We ran r2SCAN meta-GGA on orthorhombic AlNb6Si2C3 (No. 63) and found that its ΔE_mix vs. P63/mmc Nb2AlC and P63/mmc Nb2SiC is 19.44 meV atom⁻¹.

We ran vdW-DF-C09 on hexagonal Al5Nb12SiC6 (No. 189) (remark: doubtful: it includes the strain energy of another functional's geometry) and found that its ΔE_mix vs. P63/mmc Nb2AlC and P63/mmc Nb2SiC is 5.383 meV atom⁻¹.